First-principles data

| crystal | space group | case | functional | remark | result |
|---|---|---|---|---|---|
| wurtzite MgTe | P6_3mc | +4.5% shear strain between [11-20] and [1-100] | DFT (PBEsol) | - | strain-induced change in total energy 2.288 meV/atom; shear component of the stress tensor 0.489 GPa |
| Sn2HfGeN4 | Cm | - | DD-RSH-CAM | - | calculated minimum direct band gap 2.347 eV |
| LuOF | Pnma | - | DFT (PBEsol) | - | K0 122 GPa |
| YZrInAl | P4mm | - | r2SCAN meta-GGA | - | ρ_calc 5.859 g cm⁻³; mean nearest-neighbour distance 3.022 Å; a-axis lattice constant 3.706 Å; unit-cell parameter c 6.643 Å; ⟨d⟩ from the Zr site to its 8 NNs 3.012 Å |
| InAl2NP2 | P3m1 | - | MN15-L | - | calculated minimum direct band gap 0.433 eV |
| Cs2RbRhCl6 | Fm-3m | +3% shear strain between [110] and [001] | r2SCAN meta-GGA | - | calculated Eg 2.15 eV |
| LiCaP | P4/nmm | - | PET-MAD-S 1.6 (machine-learned potential) | - | C44 45.59 GPa; ν (Hill average) 0.202; longitudinal wave speed cL in a polycrystal 6.628 km/s; shear sound speed (polycrystalline) 4.050 km/s; Debye characteristic temperature from elastic data 497.1 K |
| β-Al2TiO5 | - | - | MS-B86bl | - | calculated minimum direct band gap 3.672 eV |
| LuAg2In | I4/mmm | - | r2SCAN meta-GGA | - | formation energy -0.36 eV per atom |
| CsKPt3Se4 | Fmm2 | - | WC | doubtful | average electron effective mass 0.73 m₀ |
| BaPdO3 | P63mc | - | PBEsol+DMFT | - | max. long-lived d moment (PM state) 0.000 μ_B; max. d-shell μ_inst 1.110 μ_B |
| BaCaGa4O8 | Imm2 | - | DFT (PBEsol) | - | lowest optical phonon frequency at Γ (imaginary shown as negative) 80.15 1/cm; orientationally averaged electronic relative permittivity εr,∞ 3.624; n∞ (orientational average) 1.904 |
| Ti2Rh | I4/mmm | -2.4% biaxial strain in the (001) plane | r2SCAN meta-GGA | without LO-TO splitting | maximum zone-center phonon frequency (no LO-TO splitting) 353 1/cm |
| HgIn4Bi4Se | R3m | - | PET-OMat-S (machine-learned potential) | - | volume 38.7 A^3/atom |
| La2AlSi2 | Immm | - | r2SCAN meta-GGA | - | electron-phonon coupling constant λ 0.677; electron mean free path at 300 K 3.840 nm |
| Nb3Au | P4/mmm | - | r2SCAN meta-GGA | - | a-axis lattice constant 3.378 Å; unit-cell parameter c 6.253 Å; ρ_calc 11.07 g cm⁻³; mean nearest-neighbour distance 2.834 Å |